r²SCAN+rVV10 gives CuRu2OI6 in #8 a mass density of 5.80 g cm⁻³, a formation energy ΔEcp relative to the most competing phases of 91 meV per atom, a cohesion energy of 3.14 eV/atom and a density of states at the Fermi level of 0.28 per eV per atom. r²SCAN+rVV10 predicts that CuAuSe in #57 has a mass density of 9.51 g cm⁻³, a formation energy ΔEcp relative to the most competing phases of 27 meV per atom and a cohesion energy of 3.65 eV/atom. DFT-r2SCAN gives Zn3MoO6 in #146 a mass density of 5.98 g cm⁻³, a formation energy ΔEcp relative to the most competing phases of 67 meV per atom and a cohesion energy of 4.49 eV/atom. r²SCAN+rVV10 gives La2PdS5 in #55 a mass density of 5.29 g cm⁻³, a cohesion energy of 5.22 eV/atom and a density of states at the Fermi level of 0.053 per eV per atom. DFT-r2SCAN predicts that Sr2YSnN3 in P21/m has a mass density of 5.46 g cm⁻³, a formation energy ΔEcp relative to the most competing phases of 19 meV per atom and a cohesion energy of 4.67 eV/atom. DFT-r2SCAN predicts that Sr3Y2Si3 in #127 has a mass density of 3.73 g cm⁻³, a formation energy ΔEcp relative to the most competing phases of 69 meV per atom, a cohesion energy of 4.01 eV/atom and a density of states at the Fermi level of 0.37 per eV per atom. r²SCAN+rVV10 predicts that Fe4SnSe3S2 in #2 has a mass density of 4.91 g cm⁻³, a formation energy ΔEcp relative to the most competing phases of 23 meV per atom and a cohesion energy of 4.18 eV/atom. DFT-r2SCAN predicts that ZrTiGe2N5 in P3m1 has a mass density of 5.62 g cm⁻³, a formation energy ΔEcp relative to the most competing phases of 102 meV per atom, a cohesion energy of 5.56 eV/atom and a density of states at the Fermi level of 0.14 per eV per atom. DFT-r2SCAN predicts that B20 chromium monosilicide has a mass density of 5.39 g cm⁻³, a cohesion energy of 4.25 eV/atom and a density of states at the Fermi level of 0.392 per eV per atom. As measured, it has a density of 5.38 g/cm³ (B20). r²SCAN+rVV10 predicts that AlSi2Bi in #12 has a mass density of 5.25 g cm⁻³, a formation energy ΔEcp relative to the most competing phases of 90 meV per atom, a cohesion energy of 3.89 eV/atom and a density of states at the Fermi level of 0.22 per eV per atom. r²SCAN+rVV10 gives La3CuO5 in P-1 a mass density of 6.21 g cm⁻³, a formation energy ΔEcp relative to the most competing phases of 49 meV per atom and a cohesion energy of 6.62 eV/atom. DFT-r2SCAN predicts that Ti3VMn2C in #216 has a mass density of 5.54 g cm⁻³, a formation energy ΔEcp relative to the most competing phases of 96 meV per atom, a cohesion energy of 5.02 eV/atom and a density of states at the Fermi level of 0.96 per eV per atom. r²SCAN+rVV10 gives LaInSe3 in #63 a mass density of 6.32 g cm⁻³, a formation energy ΔEcp relative to the most competing phases of 10 meV per atom and a cohesion energy of 4.51 eV/atom. In experiments on LaInSe3 (hexagonal), the density is 5.78 g/cm³ (directly measured density, not X-ray). r²SCAN+rVV10 predicts that ScB3S6 in #176 has a mass density of 2.08 g cm⁻³, a formation energy ΔEcp relative to the most competing phases of 40 meV per atom and a cohesion energy of 5.03 eV/atom. DFT-r2SCAN gives NiCuSi2 in #71 a mass density of 5.89 g cm⁻³, a formation energy ΔEcp relative to the most competing phases of 27 meV per atom, a cohesion energy of 4.73 eV/atom and a density of states at the Fermi level of 0.23 per eV per atom. r²SCAN+rVV10 gives Cu2VS2 in #10 a mass density of 4.92 g cm⁻³, a formation energy ΔEcp relative to the most competing phases of 355 meV per atom, a cohesion energy of 4.26 eV/atom and a density of states at the Fermi level of 0.26 per eV per atom. r²SCAN+rVV10 gives Cr2RuS5 in #2 a mass density of 4.73 g cm⁻³, a formation energy ΔEcp relative to the most competing phases of 93 meV per atom and a cohesion energy of 4.54 eV/atom. DFT-r2SCAN predicts that Sr2Lu2O5 in #11 has a mass density of 7.62 g cm⁻³, a formation energy ΔEcp relative to the most competing phases of 38 meV per atom and a cohesion energy of 6.39 eV/atom. DFT-r2SCAN predicts that TiTcO4 in #65 has a mass density of 5.40 g cm⁻³, a formation energy ΔEcp relative to the most competing phases of 12 meV per atom and a cohesion energy of 6.20 eV/atom. r²SCAN+rVV10 predicts that Co2RhBi3 in #193 has a mass density of 11.66 g cm⁻³, a formation energy ΔEcp relative to the most competing phases of 246 meV per atom, a cohesion energy of 3.78 eV/atom and a density of states at the Fermi level of 0.49 per eV per atom. DFT-r2SCAN gives Co3Ni4Cu in R-3m a mass density of 9.22 g cm⁻³, a formation energy ΔEcp relative to the most competing phases of 36 meV per atom, a cohesion energy of 4.57 eV/atom and a density of states at the Fermi level of 0.88 per eV per atom. DFT-r2SCAN gives Rb5ZnGeBr3 in #11 a mass density of 3.37 g cm⁻³, a formation energy ΔEcp relative to the most competing phases of 23 meV per atom and a cohesion energy of 2.55 eV/atom. DFT-r2SCAN gives BaPdAl2O5 in #14 a mass density of 4.50 g cm⁻³, a formation energy ΔEcp relative to the most competing phases of 63 meV per atom and a cohesion energy of 5.71 eV/atom. DFT-r2SCAN gives Ti2CuSn in #123 a mass density of 6.92 g cm⁻³, a formation energy ΔEcp relative to the most competing phases of 36 meV per atom, a cohesion energy of 4.41 eV/atom and a density of states at the Fermi level of 0.28 per eV per atom. r²SCAN+U predicts that La6Cr6O17 in #5 has a mass density of 6.68 g cm⁻³ and a formation energy ΔEcp relative to the most competing phases of 41 meV per atom. r²SCAN+rVV10 gives CuAl2SiTe6 in #4 a mass density of 4.78 g cm⁻³, a formation energy ΔEcp relative to the most competing phases of 35 meV per atom and a cohesion energy of 3.43 eV/atom. r²SCAN+D4 gives Sb4As2Te3 in #164 a mass density of 6.50 g cm⁻³, a formation energy ΔEcp relative to the most competing phases of 43 meV per atom and a density of states at the Fermi level of 0.02 per eV per atom. r²SCAN+rVV10 gives BaGe2NbN5 in #19 a mass density of 5.35 g cm⁻³, a formation energy ΔEcp relative to the most competing phases of 18 meV per atom and a cohesion energy of 5.32 eV/atom. DFT-r2SCAN predicts that LaTa4N4 in #87 has a mass density of 12.98 g cm⁻³, a cohesion energy of 7.38 eV/atom and a density of states at the Fermi level of 0.391 per eV per atom. DFT-r2SCAN gives TmFePd6 in #123 a mass density of 11.56 g cm⁻³, a formation energy ΔEcp relative to the most competing phases of 19 meV per atom and a density of states at the Fermi level of 0.46 per eV per atom. DFT-r2SCAN predicts that LaGe3N5 in #14 has a mass density of 5.83 g cm⁻³ and a cohesion energy of 4.96 eV/atom. r²SCAN+rVV10 gives InSnTe in R-3m a mass density of 5.56 g cm⁻³, a formation energy ΔEcp relative to the most competing phases of 16 meV per atom and a cohesion energy of 3.12 eV/atom.